Computed values

Zr_W point defect in suspended monolayer 2H-WS₂
functional: r2SCAN+rVV10 with spin–orbit coupling
remark: such values missed their lab check
transition level above valence band (0/-1): 0.47 eV
transition level below conduction band (0/-1): 1.24 eV
transition level relative to the vacuum level (0/-1): -5.25 eV
transition level above valence band (-1/-2): 1.54 eV
transition level below conduction band (-1/-2): 0.17 eV
transition level relative to the vacuum level (-1/-2): -4.18 eV

Si(111), with one H on each top Si atom, ordered monolayer of the alkene C12H7F17 (Si-H* + R-CH=CH2 → Si-CH2CH2R*, R = 1H,1H,2H,2H-perfluorodecyl), 2.23 molecules per nm², 2 per cell
functional: optB88-vdW on rev-vdW-DF2 geometries
remark: not checked against measurements
reaction energy per molecule (from the uncoated surface and the gas, negative if favourable): -2.48 eV

gas-phase ion-pair formation e⁻ + PH2(NHMe) → PH(NHMe)⁺ + H⁻ + e⁻
functional: B2GP-PLYP-D3(BJ)//ωB97X-D3(BJ)
remark: not checked against measurements
thermochemical threshold energy at 0 K: 9.53 eV

bare tetragonal SrTiO3(001), SrO-ended, etch step CF4(g) → CF3 (on 1 O and 1 Sr) + F (on 4 Sr and 1 Ti) (CF4 breaking its C-F bond), 1.21 nm² cell
functional: transition-state theory on ωB97M-V//r2SCAN+rVV10
remark: not checked against measurements
log10 of the rate of crossing the barrier in s⁻¹ (from the gas at 1 Torr, per free site, 25 °C): -21.6
log10 of the rate of crossing the barrier in s⁻¹ (from the gas at 1 Torr, per free site, 250 °C): -11.3
log10 of the rate of crossing the barrier in s⁻¹ (from the gas at 1 Torr, per free site, 600 °C): -5.6
log10 of the rate constant of crossing the barrier in s⁻¹ (from the adsorbed state, 25 °C): -15.5
log10 of the rate constant of crossing the barrier in s⁻¹ (from the adsorbed state, 250 °C): -3.7
log10 of the rate constant of crossing the barrier in s⁻¹ (from the adsorbed state, 600 °C): 2.7

NiAs2 [Pbca], r2SCAN structure, axes a < b < c
functional: r2SCAN + Boltzmann transport with a constant relaxation time
remark: this method missed its lab check on Hall coefficients for a constant mean free path; a component's sign depends on the scattering that is assumed
ordinary weak-field Hall coefficient at 295 K (negative if electron-like) (field along a): -17.1 ×10⁻¹⁰ m³/C
ordinary weak-field Hall coefficient at 295 K (negative if electron-like) (field along b): -5.43 ×10⁻¹⁰ m³/C
ordinary weak-field Hall coefficient at 295 K (negative if electron-like) (field along c): -3.76 ×10⁻¹⁰ m³/C
ordinary weak-field Hall coefficient at 295 K (negative if electron-like) (averaged over directions): -8.76 ×10⁻¹⁰ m³/C

amorphous Si3N4 with 4.3 NH2 and 4.3 NH per nm², reaction [C5HF6O2]* + HfCp(NMe2)3 → NMe2* + [C5HF6O2]Hf(C5H5)(NMe2)2 (HfCp(NMe2)3 = (cyclopentadienyl)tris(dimethylamido)hafnium) at a full inhibitor layer of hexafluoroacetylacetone (enol) (bound by Hhfac + NH2* → C5HO2F6* + NH3; 1.7 per nm²), less one molecule per cell,, 1.16 nm² cell, gas at 10 Pa
functional: transition-state theory on rev-vdW-DF2//r2SCAN+rVV10
remark: not checked against measurements; a higher saddle may lie on the way; from a constrained structure, not a true saddle; its edge-sharing tetrahedra may be unusually reactive; one patch of a glass that a learned potential made; other bonds change too; the slab has a lower form; with estimated vibrations
log10 of the net rate per site in s⁻¹, ignoring competing reactions (150 °C): -21.3
log10 of the net rate per site in s⁻¹, ignoring competing reactions (250 °C): -18.1
log10 of the net rate per site in s⁻¹, ignoring competing reactions (350 °C): -15.8

the product complex of the gas-phase abstraction TiCpCl3 + CH3 → TiCpCl2 + CH3Cl, doublet
functional: ωB97M-V//ωB97X-D3(BJ)
remark: not checked against measurements
enthalpy at 298 K relative to the separated reactants: -68.4 kJ/mol

In-Ga-Zn oxide (amorphous, 1:2:1 metal atomic ratio), Ga atom (bonded to 5 O at 1.86 to 2.06 Å), no defects, quench #1
functional: LAK on r2SCAN geometries
remark: such values missed their lab check; a learned potential made the glass
quadrupole coupling C_Q of ⁷¹Ga: -11.2 MHz